{"formula": "a-SiO₂ with 4.1 F/nm²", "case": "reaction MoOCl4 → MoOCl3* + Cl*, A = 1.45 nm² per cell", "xc": "optB88-vdW//r2SCAN+rVV10", "remark": "not checked against measurements; one patch of a glass that a learned potential made; the slab has a lower form", "reaction energy from the separated reactants to the adsorbed products [eV]": -1.03}
{"formula": "bare Ru(0001)", "case": "reaction HfCp2Me2 → Hf(C5H5)Me2* + C5H5* (HfCp2Me2 = bis(cyclopentadienyl)dimethylhafnium) at a full inhibitor layer of acetic acid (bound by AcOH → C2H3O2* + ½ H2; 7.6 per nm²), less one molecule per cell,, 1.57 nm² cell", "xc": "rev-vdW-DF2//r2SCAN+rVV10", "remark": "not checked against measurements; a surface atom is drawn up, over an unknown barrier; from a constrained structure, not a true saddle; its electronic state is in doubt", "transition-state energy referenced to the reactants at infinite separation [eV]": 6.06, "E_a from the adsorbed state [eV]": 6.48}
{"formula": "clean (100) surface of TiN", "case": "reaction Mo(CO)6 → Mo(CO)5* + CO* at a full inhibitor layer of ethanol (bound by EtOH → C2H5O* + ½ H2; 6.7 per nm²), less one molecule per cell,, A = 1.78 nm² per cell", "xc": "optB88-vdW//r2SCAN+rVV10", "remark": "not checked against measurements; a product has no bond to the surface, and might desorb", "reaction energy from the separated reactants to the adsorbed products [eV]": 0.33}
{"formula": "amorphous Si₃N₄ surface with 4.3 F atoms and 4.3 NH groups per nm²", "case": "reaction F* + Hf(NEtMe)4 → NEtMe* + HfF(NEtMe)3 (Hf(NEtMe)4 = tetrakis(ethylmethylamido)hafnium), A = 1.16 nm² per cell", "xc": "r2SCAN+rVV10", "remark": "not checked against measurements; its edge-sharing tetrahedra may be unusually reactive; one patch of a glass that a learned potential made; the slab has a lower form", "reaction energy from the separated reactants to the adsorbed products [eV]": -1.37, "reaction energy including product desorption, relative to the separated reactants [eV]": -0.44, "product desorption energy [eV]": 0.93}